Simulation summary

## InGaZnO4 (amorphous, low density, 5.24 g/cm³), In atom (bonded to 6 O; 3.86 Å from the defect) at an O vacancy holding one H (charge -1; as H on metal; the missing O was bonded to 2 In and 1 Ga; nearest metals Ga at 1.8 Å, In at 2.2 Å, In at 2.5 Å, Ga at 3.2 Å and In at 3.5 Å)
r2SCAN results
remark: such values missed their lab check, which had only other elements; a learned potential made the glass; metals trap two of the electrons, and in HSE06 such forms are almost never as stable as charge +1; includes a lasting rearrangement of the glass
C_Q(¹¹⁵In): -142 MHz
quadrupolar asymmetry: 0.42